DFT results

cubic Sr6Mg23Cd [#225] by DFT (r2SCAN) -> ρ_calc 2.36 g/cm³, energy above the convex hull of competing phases 16 meV/atom, cohesion energy 1.79 eV per atom, N(EF) 0.51 per eV per atom
rhombohedral ordered ZnGa0.5Al0.5 [#166] by r2SCAN+rVV10 -> ρ_calc 6.15 g/cm³, cohesion energy 2.47 eV per atom, N(EF) 0.282 per eV per atom
triclinic Sc12Ti5N18 [#2] by DFT (r2SCAN) -> ρ_calc 4.44 g/cm³, energy above the convex hull of competing phases 17 meV/atom, cohesion energy 6.56 eV per atom, N(EF) 0.14 per eV per atom
tetragonal Cu2MgTiS4 [#82] by DFT (r2SCAN) -> ρ_calc 3.47 g/cm³, cohesion energy 4.31 eV per atom
tetragonal Nb2VO3 [#123] by r2SCAN+U -> ρ_calc 6.58 g/cm³, energy above the convex hull of competing phases 98 meV/atom, N(EF) 0.23 per eV per atom
rhombohedral Ge2Po2Te3 [#166] by r2SCAN+D4 -> ρ_calc 7.19 g/cm³, energy above the convex hull of competing phases 98 meV/atom, N(EF) 0.063 per eV per atom
Cs3NaMo2O8 [P-3m1] by r2SCAN+rVV10 -> ρ_calc 4.45 g/cm³, energy above the convex hull of competing phases 3 meV/atom, cohesion energy 5.04 eV per atom
beta-PdZn [#123] by DFT (r2SCAN) -> ρ_calc 10.25 g/cm³, energy above the convex hull of competing phases -69 meV/atom, cohesion energy 3.38 eV per atom, N(EF) 0.20 per eV per atom
trigonal Na9Cr5O10 [#164] by DFT (r2SCAN) -> ρ_calc 3.38 g/cm³, energy above the convex hull of competing phases 70 meV/atom, cohesion energy 4.15 eV per atom, N(EF) 0.06 per eV per atom
AcGe3 [R-3m] by DFT (r2SCAN) -> ρ_calc 7.79 g/cm³, energy above the convex hull of competing phases 118 meV/atom, cohesion energy 4.20 eV per atom, N(EF) 0.45 per eV per atom
hexagonal K3O [#193] by r2SCAN+rVV10 -> ρ_calc 1.21 g/cm³, energy above the convex hull of competing phases 47 meV/atom, cohesion energy 2.27 eV per atom, N(EF) 0.39 per eV per atom
cubic NbVTc2 [#225] by DFT (r2SCAN) -> ρ_calc 9.51 g/cm³, energy above the convex hull of competing phases 45 meV/atom, cohesion energy 6.30 eV per atom, N(EF) 0.37 per eV per atom
rutile tin dioxide by DFT (r2SCAN) -> ρ_calc 6.90 g/cm³, energy above the convex hull of competing phases -514 meV/atom, cohesion energy 4.85 eV per atom; vs expt.: density = 6.99 g/cm³ (cassiterite, pure material), cohesive energy = 4.77 eV per atom (atomization energy per formula unit)
tetragonal CaLaNd2Te4 [#123] by DFT (r2SCAN) -> ρ_calc 6.20 g/cm³, energy above the convex hull of competing phases 24 meV/atom, N(EF) 0.49 per eV per atom
cubic Ni3Ga4Ge4 [#215] by DFT (r2SCAN) -> ρ_calc 7.18 g/cm³, cohesion energy 3.89 eV per atom, N(EF) 0.296 per eV per atom
trigonal BiSnTe [#164] by r2SCAN+rVV10 -> ρ_calc 7.47 g/cm³, energy above the convex hull of competing phases 38 meV/atom, cohesion energy 2.99 eV per atom, N(EF) 0.14 per eV per atom